When RbK2YV2O8 in P-3m1 is calculated with r2SCAN meta-GGA, the volume is 16.6 Å³ per atom.

When orthorhombic Cr2Rh5Ge in Pbam is calculated with r2SCAN meta-GGA, the closest Rh–Ge contact distance is 2.51 angstrom and the closest Cr–Rh contact distance is 2.62 angstrom.